[HISS] V_O+NH defect near the interface of orthorhombic-phase HfO2(100) on amorphous SiO2, 0.7 Å into the orthorhombic HfO2 from interface 1 (remark: one site in one model; shallow levels aren't counted; the passivant doesn't stay bonded at the defect; includes a wider rearrangement of the stack; a more oxidized form may be more stable; its depth differs with its charge): favoured charge state with the Fermi level at the valence band edge of orthorhombic HfO2 = 6 e, equilibrium defect charge state for E_F at the orthorhombic HfO2 CBM = 0.00 e
[rev-vdW-DF2] CO2 on the Ni-terminated (100) surface of δ-Ni2Si (axes b < a < c) bearing 5.7 CO species per nm², 1.05 nm² cell (remark: this method missed its lab check on clean surfaces; it binds differently on the clean surface): weakening of adsorption relative to the clean surface (positive if weaker) = 0.17 eV
[r2SCAN ΔSCF on r2SCAN+rVV10 geometries] (111) surface of TiN with a full NH overlayer where the next nitrogen layer would lie, surface Ti atom (bonded to 3 N, and to 2 O of the adsorbate; 0.9 Å above the adsorbate-free surface's top heavy atom) beside intact adsorbed RuO4, coverage 1.08 per nm² (remark: its lab check passed, but had no case like this; an idealized termination; its calibration, in a metal, may not carry over; a bond of the surface opens): BE(Ti 2p3/2) relative to the Fermi edge with single-line experimental calibration = 455.74 eV
[ωB97M-V//r2SCAN+rVV10] hexagonal La2O3(0001) with no adsorbed species, reaction La* + CH3COOH(g) → La(CH3COO)* + H* (on O) at a top La atom (originally bonded to 6 O), 1.20 nm² cell (remark: not checked against measurements): reaction energy of the ligand uptake step = -1.97 eV
[HSE06 on r2SCAN geometries] InGaZnO4:Te (R3m, 11.1% substitution on the Ga site, [Te] = 1.4×10²¹ cm⁻³), crystal with Ga and Zn in separate layers, periodic array of neutral dopants, at the undoped r2SCAN lattice, site symmetry m, no spin-orbit coupling (remark: not checked against measurements; another form is close in energy, and other methods may prefer it): VBM shift upon doping, with host-core alignment = 0.007 eV, unfolded spectral weight of the valence band maximum = 90 %, Te share of the VB edge = 0.2 %, VBM exchange splitting ΔE_ex (minority − majority) = 0.011 eV
[DFT-r2SCAN] Sb at the Σ9 (221)[1-10] symmetric tilt grain boundary in bcc Mo, one solute atom per 0.89 nm² (remark: this method missed its lab check): solute binding energy at the most stable site relative to a substitutional site in bulk Mo, negative if bound = -1.12 eV
[rev-vdW-DF2] Al(N(CH3)2)Cp adsorbed on Al/Cu-terminated η2-CuAl(001) (axes b < c < a) (remark: this method missed its lab check): energy of formation from Al(s), CH4(g), NH3(g) and H2(g) = 5.56 eV
[DFT-r2SCAN] amorphous InGaZnO4 quenched at 270 K/ps, O atom (neighbours Ga at 1.89 Å (which has 3 O), In at 2.06 Å (4 O), In at 2.21 Å (6 O); 2.41 Å from the defect) at an O vacancy holding one H (charge 0; as H on metal; the missing O was bonded to 2 In and 1 Ga; nearest metals Ga at 1.9 Å, In at 2.3 Å, Zn at 2.7 Å, In at 2.7 Å and In at 3.6 Å) (remark: not checked against measurements; a learned potential made the glass; it may ionize in a larger cell; this form is never the stable one in HSE06): isotropic ¹⁷O hyperfine constant a_iso = -78.0 MHz, ¹⁷O hyperfine coupling A_xx (smallest-magnitude principal value) = -66.0 MHz, ¹⁷O hyperfine coupling A_yy (intermediate-magnitude principal value) = -67.0 MHz, largest-magnitude ¹⁷O A-tensor principal component = -101 MHz